Simulation summary

With TM, we obtain for Pb substituting for Al (site 1 of 3) in AgAl$_5$ (space group P$\bar{3}$m1) (1/20 substitution) a N(E) within ~0.4 eV of E$_F$ of 0.387 states/eV per atom.

With PBEsol, we obtain for a neutral missing Se atom in Sn$_3$As$_2$Se$_6$ (space group P$\bar{3}$) (supercell size: 33 atoms) a N(E) within ~0.4 eV of E$_F$ of 0.083 states/eV per atom.

Calculations on Mo substituting for Ir (site 2 of 2) in TaIr (space group Pmma) (1/12 substitution) with SCAN+rVV10 (remark: doubtful: the cell, or its vacuum, may be too small for this result) yield a N(E) within ~0.4 eV of E$_F$ of 0.671 states/eV per atom.

With r²SCAN, we obtain for Zr$_4$CuNi (space group I422) a N(E) within ~0.4 eV of E$_F$ of 1.100 states/eV per atom.

With HSE06, we obtain for Ti$_2$AlO$_5$ (space group Cmcm) a N(E) within ~0.4 eV of E$_F$ of 0.157 states/eV per atom.

With r²SCAN, we obtain for a neutral missing W atom in V$_2$W (space group I4/mmm) (supercell size: 27 atoms) a N(E) within ~0.4 eV of E$_F$ of 1.234 states/eV per atom.

With r²SCAN, we obtain for Ir6Sn2GeB6 (space group Fmmm) a N(E) within ~0.4 eV of E$_F$ of 0.314 states/eV per atom and an energy of mixing ΔE$_{mix}$ (reference states: Ir$_2$GeB$_2$ and Ir$_2$SnB$_2$, both in space group I4/mmm) of 10.03 meV/atom.

With HSE06, we obtain for V$_3$W$_3$Mo (space group P$\bar{1}$) a N(E) within ~0.4 eV of E$_F$ of 0.584 states/eV per atom.